Computed values

Formula  Symmetry  System  Theory  Remark  Result  experiment
Sc₂CuAl  P4/mmm, #123  -  PET-OMat-S (machine-learned potential)  -  atomic volume 18.4 A^3/atom  -
Hf₂PtS₅Se  P3m1, #156  +1% uniaxial strain along [1-100]  DD-RSH-CAM  -  calculated VBM–CBM gap 1.27 eV  -
white tin (tin)  -  -3.6% uniaxial strain along [100]  r2SCAN meta-GGA  -  c lattice constant 3.220 Å; crystal density 7.201 g/cc; mean NN distance 3.039 Å; d_min(Sn–first shell) 3.039 Å; longest Sn bond length in the first coordination shell 3.220 Å; mean transverse normal strain 1.504 %  unstrained Sn (A5, I41/amd): density 7.3 g/cm³ (298 K); unstrained Sn (body-centred tetragonal, I41/amd): a = 5.832, c = 3.181 Å (298 K)
LiLaTe₂  R-3m, #166  -  SevenNet-l3i5 (machine-learned potential)  without LO-TO splitting  maximum zone-center phonon frequency (no LO-TO splitting) 171 cm⁻¹  -
ZrSc₂Pt₃Pd₃In₃  Imm2, #44  +1% biaxial strain in the (100) plane  HSE06 hybrid DFT  -  density of states within about 0.4 eV of the Fermi energy 0.406 states/eV per atom; strain energy E_s 2.443 meV atom⁻¹; mean in-plane stress (negative in compression) 2.160 GPa  -
AgCdGaSe₃  Cm, #8  -  PET-OMat-S (machine-learned potential)  -  bulk modulus B 47 GPa  -
HRhTe₂  Pmn2₁, #31  -  HSE06+D3(BJ)  -  calculated VBM–CBM gap 0.00 eV  -
ScZr₃Ga₂  P-4m2, #115  -  MACE-MPA-0 (machine-learned potential)  -  single-crystal elastic constant C44 27.76 GPa; Voigt-Reuss-Hill Poisson ratio ν_VRH 0.343  -